Calculated properties

Crystal & Symmetry & Case & Theory & Remark & Result \\
\hline
the aqueous conversion of [Hf(HPO4)(H2PO4)(OH)3(H2O)]²⁻ (octahedral, singlet, ligand bound by 2 phosphoryl O, protonated at phosphoryl O ×3) to [Hf(H2PO4)2(OH)4]²⁻ (octahedral, singlet, ligand bound by 2 phosphoryl O, protonated at phosphoryl O ×4) & - & balanced by liquid water; ligand, in any protonation state: phosphate & ωB97M-V/SMD//B3LYP-D4 with 12 explicit outer waters and a learned potential's vibrations & not checked against measurements; unsure by about 10 kJ/mol & Gibbs energy change under standard-state conditions at 25 °C 40.0 kJ/mol \\
bare Al(111) & - & ordered monolayer of the thiol C11H24OS (R-SH → RS* + ½ H2, R = 11-hydroxyundecyl), 4.15 molecules per nm², 2 per cell & rev-vdW-DF2 & this kind of calculation missed its lab check & film thickness from the topmost atom of the uncoated substrate to the topmost atom of the monolayer, ignoring hydrogen 13.3 Å \\
a single Cl adatom on Rh(110) & - & - & r2SCAN+rVV10 & not checked against measurements; the slab's magnetism may be an artefact & E_ads (vs. isolated atom, negative = bound) -3.789 eV \\
amorphous oxide with a metal composition of In:Ga:Zn = 2:1:2 & - & O atom (neighbours Zn at 1.96 Å (which has 4 O), Zn at 1.97 Å (5 O), In at 2.14 Å (5 O), In at 2.15 Å (6 O)), defect-free quenched configuration #7, spectral broadening 1 eV, measured ZnO peak used as the energy calibration standard & LAK with a full core hole on r2SCAN geometries & not checked against measurements; a learned potential made the glass & maximum cross-section σ_max of the 1st of 4 O K-edge absorption peaks 0.68 Mb; cross section at the 2nd of 4 maxima in the O K-edge NEXAFS 1.04 Mb; O K-edge XAS peak height (absolute cross section, 3rd of 4 peaks) 0.82 Mb; σ_abs at the 4th of 4 O K-edge maxima 0.42 Mb \\
4H-SiC & P63mc, No. 186 & Sc_Si–C_i complex, 4H polytype, charge +1, on the Si site with 4 C at 1.88 to 1.89 Å and the C site with 4 Si at 1.89 Å, atom: Sc with 6 C at 2.07 to 2.70 Å and 3 Si at 2.69 Å, part of the defect & HSE06 ΔSCF on r2SCAN geometries & such values missed their lab check, which had only other elements & Sc 2p BE shift referenced to the scandium-on-silicon defect with charge -1 0.70 eV \\
amorphous gallium zinc oxide with an atomic Ga:Zn ratio of 2:1 & - & O atom (bonded to 2 Ga and 1 Zn; 3.41 Å from the defect) at interstitial H (charge -1; as H on metal; nearest metals Zn at 1.7 Å, Zn at 1.7 Å, Ga at 2.5 Å, Ga at 3.1 Å and Ga at 3.3 Å) & r2SCAN & such values missed their lab check; a learned potential made the glass; usually not the lowest form at this charge; includes a lasting rearrangement of the glass & ¹⁷O quadrupolar coupling constant C_Q 5.46 MHz; quadrupolar asymmetry 0.17 \\
diamond cubic Si & Fd-3m & N on Si's site next to S on Si's site, charge 0, spin 1/2, about C3v symmetry, nucleus: N with 3 Si at 1.83 Å, part of the defect, 4.48 Å from the atom with the most spin & HSE06 & the cell is far too small for this state; sensitive to the k-mesh & integrated p spin density inside the atomic PAW sphere 0.003 electrons \\
HfZrO4 & Pc, No. 7 & Al_Zr–H_i complex, polar orthorhombic phase, Hf and Zr in alternate (001) planes, charge -1, spin 1/2, about C1 symmetry, nucleus: Al with 6 O at 1.88 to 2.04 Å, part of the defect, 3.91 Å from the atom with the most spin & DD-PBE0 on HSE06 geometries & this charge is never the stable one; the isotropic part lacks core polarization & a_iso(²⁷Al) 1.10 MHz; b(²⁷Al) = (A_∥ − A_iso)/2 0.31 MHz \\
near-surface diffusion of atomic F into the Ru(10-10) slab & - & 1.4 F atoms/nm², from the lowest-energy site within 2.15 Å below the surface to the lowest-energy site at a depth of 2.15–4.3 Å & RPBE on rescaled rev-vdW-DF2 geometries & not checked against measurements; a host atom moved far off its site & overall activation barrier E_a (not ZPE-corrected) 2.31 eV \\
Al–Cl bond cleavage in Al(CH3CH(CH2)CH3)3Cl* to give Al(CH3CH(CH2)CH3)3* and Cl* on the Al-terminated (100) surface of NiAl & - & - & r2SCAN+rVV10//rev-vdW-DF2 & this method puts whole depositions too far uphill & reaction energy for separately adsorbed reactants and products -0.31 eV \\
amorphous oxide with a metal composition of In:Ga:Zn = 2:3:1 & - & O atom (bonded to 3 In and 1 Ga; 2.41 Å from the defect) at an O vacancy (charge +2; the missing O was bonded to 2 In, 1 Ga and 1 Zn; nearest metals In at 2.1 Å, Ga at 2.2 Å, In at 2.3 Å, Zn at 2.6 Å and In at 3.2 Å) & LAK on r2SCAN geometries & such values missed their lab check; a learned potential made the glass & ¹⁷O quadrupolar coupling constant C_Q -2.69 MHz \\
surface-hydroxylated (0001) α-Al2O3 (areal density of bridging OH = 15.3 nm⁻²) & - & surface O atom (bonded to H and 2 Al, and to Al of the adsorbate; donating 2 H bonds to O; 0.1 Å above the adsorbate-free surface's top heavy atom) beside intact adsorbed Al(OMe)3, θ = 0.73 nm⁻² & r2SCAN on r2SCAN+rVV10 geometries & - & ground-state partial charge on O from Bader analysis -1.55 e; q_Bader(O) with the core hole (hole charge included) -0.96 e \\
an As vacancy near the interface of pseudomorphic In0.5Al0.5As on In0.5Ga0.5As(001) & - & 8.1 Å into the In0.5Al0.5As from interface 2, at a site bonded to 2 Al + 2 In & HSE06 & one site in one model; one charge is only metastable; includes a wider rearrangement of the stack; this method missed its lab check; includes rebonding & vertical charge transition level above the In0.5Ga0.5As VBM (charge -2 → -1) 0.72 eV; relaxation energy after the vertical transition from charge -2 to -1 0.58 eV; ΔQ (-1/-2) 13.6 amu^½ Å \\
α-SnO & P4/nmm & K on Sn's site next to interstitial H, charge 0, C1 but nearly Cs symmetry, atom: the defect's H, with 1 O as neighbours & r2SCAN & the structure may be metastable in r2SCAN & largest eigenvalue of the on-site force-constant matrix (all other atoms held fixed) 39.9 eV/Å²; on-site IFC (intermediate axis, other atoms fixed) 3.89 eV/Å²; smallest eigenvalue of the on-site force-constant matrix with all other atoms held fixed 2.19 eV/Å²; harmonic zero-point energy difference (H minus D) 90 meV \\
Al(CH3)2 adsorbed on Al-terminated θ-CuAl2(001) precovered with 3.8 (Cp) per nm² & - & simulation cell of 1.83 nm² in the surface plane & rev-vdW-DF2 & this method missed its lab check on clean surfaces; the surface itself rearranges; an adsorbed state may be short-lived; the search may have missed a lower arrangement of the layer; the clean surface's cell may differ in width & change in adsorption energy relative to the clean surface (positive = weaker binding) 0.68 eV \\
sinoite (Si2N2O) & - & Al_Si–Al_Si complex, lowest-energy configuration for each charge state & HSEsol & not checked against measurements & ε(0/-1) − E_v 0.67 eV; d(E_T − E_V)/dp, 0/-1 level 12 meV/GPa; pressure coefficient of the depth of the (0/-1) charge transition level below the conduction band edge 47 meV/GPa \\
oxygen vacancy (V_O) close to the interface of gallium-terminated GaAs(001) with HfO2 & - & 5.7 Å into the amorphous HfO2 from interface 2, the lower cation-terminated (001) face of GaAs against HfO2, at a site bonded to 3 Hf & HSE06 & one site in one model; one charge is only metastable; includes a wider rearrangement of the stack; the defect moves or rebonds away from this site; not converged with the cell's size; a lower structure may be missing; this method missed its lab check & thermodynamic charge transition level ε(+2/+1) referenced to the GaAs valence band maximum 2.33 eV; trap level (+2/+1) below E_C of GaAs -1.08 eV; (+2/+1) charge transition level above the VBM of amorphous HfO2 4.49 eV; thermodynamic transition level (+2/+1), energy below the conduction band minimum of amorphous HfO2 1.06 eV \\
wurtzite AlN & P63mc & Li on Al's site, charge 0, spin 1, about Cs symmetry, nucleus: N with 3 Al at 1.83 to 1.86 Å and 1 Li at 1.90 Å, 3.32 Å from the atom with the most spin, mean of 2 alike & r2SCAN on HSE06 geometries & in a test radical the isotropic part was over 25% off the all-electron value & ¹⁴N isotropic hyperfine coupling constant 4.36 MHz; ¹⁴N anisotropic hyperfine constant b (A∥ = a + 2b) 2.69 MHz \\
polar orthorhombic (Pca21) HfO2 with Lu on 6.25% of the cation sites and compensating vacancies on 1.56% of the O sites & - & clamped to the polar phase's (001) plane at -2% biaxial strain, in its own lowest orientation, one quasi-random Hf30Lu2O63 cell & PBEsol & not checked against measurements & shortest pseudocubic lattice parameter 4.928 Å; intermediate pseudocubic lattice parameter 5.131 Å; max(a_pc, b_pc, c_pc) 5.258 Å \\
Bi/Li-substituted BaZrO3 in the perovskite structure (1 Ba-site Bi and 1 Ba-site Li per 8 f.u.) & - & most stable ordering found, relaxed to zero stress, space group P4mm, pc axes ordered a ≤ b ≤ c, single domain at 0 K, clamped lattice & PBEsol & not checked against measurements; the cell is polar, so this may be a frozen ferroelectric's response & secant permittivity along b between ±1 MV/cm 40.1; P(1 MV/cm) − P(0) along b 3.46 μC/cm2; ESD at 1 MV/cm along b 1.74 J/cm³ \\
beta-Si3N4 (10-10) (clean surface) & - & C atom (in CH3Ga; bonded to 3 H and Ga) of reacted GaMe3 (split into CH3Ga (on N) and 2 × CH3 (on Si)), θ = 0.76 nm⁻² & r2SCAN ΔSCF on r2SCAN+rVV10 geometries & its lab check passed, but had no case like this; other products may be lower & BE(C 1s) relative to E_vac of the surface prior to adsorption (single-line experimental calibration) 290.58 eV \\
Si-Ce co-doped Pbcn HfO2 (3.12 cat.% Si, 3.12 cat.% Ce) & - & zero pressure, one Hf30SiCeO64 SQS & PBEsol & not checked against measurements & relative energy (polar Pca2_1 phase = 0) 45.9 meV per formula unit \\
amorphous In-Ga oxide (In:Ga = 1:1) & - & O atom (bonded to 2 In and 1 Ga; 3.38 Å from the defect) at an O vacancy with one H 2.5 Å away (charge -1; as H on metal; the missing O was bonded to 3 In; the metals nearest to the vacant site are In at 1.6 Å, In at 1.9 Å, In at 2.2 Å, Ga at 3.2 Å and In at 3.5 Å) & r2SCAN & not checked against measurements; a learned potential made the glass; metals trap two of the electrons, and in HSE06 such forms are almost never as stable as charge +1; without the cell's charged background, about 0.2 eV higher per unit of positive charge; with the core hole its sign may differ & initial-state contribution to the O 1s binding energy shift from the average over O atoms in the defect-free film -0.47 eV; O 1s binding energy shift in the initial-state approximation, relative to the same atom without the defect -0.04 eV \\
OsAl & Pm-3m & Br trapped at a vacancy of Os, Br next to 8 Al and 6 Os & RPBE on rescaled r2SCAN geometries & not checked against measurements; the small cell strains the interstitial, raising its energy & binding energy of interstitial bromine to the vacancy excluding ZPE (positive for attraction) 5.71 eV; energy released when the vacancy captures an interstitial Br atom (positive if exothermic, with r²SCAN zero-point correction) 5.74 eV \\